* Ge6Si5C (Pm), Al atom occupying a Si lattice site (Al_Si) (site 2 of 5), 1 of 10 replaced: DFT (r2SCAN) cell parameter a 6.614 Å, unit-cell edge length b 3.822 Å, cell length c 9.436 Å, average distance from the dopant site to its 4 nearest neighbors 2.419 Å, change in average atomic volume 1.145 %
* Bi2SSeI2, 2D sheet: BLYP (remark: doubtful) E_vac − E_VBM 5.78 eV
* Fe4Pd4Ni5, film with its surfaces parallel to the (100) planes, approximately 9 Å thick, indexed in the ordered unit cell, with Pt on the outermost Fe sites: DFT (r2SCAN) net magnetic moment μ 1.18 Bohr magnetons per atom
* NbCr2SeS5 (Cm): rev-vdW-DF2 E_f -0.83 eV per atom
* CaPtIn6 (P4/mmm): DFT (r2SCAN) near-Fermi-level density of states (DOS, window half-width ≈ 0.4 eV) 0.301 states/eV per atom
* Pt7In (Fm-3m), Sn atom occupying an In lattice site (Sn_In), 1 of 4 replaced: hybrid DFT (HSE06) (remark: doubtful) energy of substitution 0.06 eV
* Al6AsSb5 (Cm): hybrid DFT (HSE06) theoretical largest energy gap near the Fermi level 1.526 eV, theoretical energy separation between the highest filled and lowest empty states 1.526 eV
* CdIn2GeO6 (R3): HSE12 theoretical largest energy gap near the Fermi level 3.142 eV, theoretical energy separation between the highest filled and lowest empty states 3.142 eV
* Sr2Pt6BSb (R-3m): HISS near-Fermi-level density of states (DOS, window half-width ≈ 0.4 eV) 0.243 states/eV per atom
* Ba2As (Pnma), Sn atom occupying an As lattice site (Sn_As), 1 of 8 replaced: hybrid DFT (HSE06) near-Fermi-level density of states (DOS, window half-width ≈ 0.4 eV) 0.615 states/eV per atom
* (010) La3In2 surface (Immm), 3.7 Å thin film: DFT (r2SCAN) mean nearest-neighbour distance 3.126 Å, slab thickness between the outermost nuclei 2.950 Å, separation of the closest pair of atoms 2.950 Å
* Au2AlGaGe2Se8 (C2): hybrid DFT (HSE06) energy of mixing ΔE_mix (reference states: AuGaGeSe4 and AuAlGeSe4, both in space group I-4) 0.091 meV per atom
* Mg4AlSn (P4/mmm), (101) surface, 3.9 Å film: DFT (PBEsol) near-Fermi-level density of states (DOS, window half-width ≈ 0.2 eV) 0.566 states/eV per atom
* Ba4Ga2O (P21/m), neutral Ga vacancy (V_Ga) (6-fold site), pure-element reservoirs, 28-atom supercell: DFT (PBEsol) E_form 1.00 eV
* Ti2Co3Al3 (P4mm), Pb atom occupying an Al lattice site (Pb_Al) (12-fold site), 1 of 12 replaced: r2SCAN+SOC near-Fermi-level density of states (DOS, window half-width ≈ 0.4 eV) 0.594 states/eV per atom
* La2Hf (Immm): PET-OMat-S (machine-learned potential) average volume per atom 31.0 Å^3/atom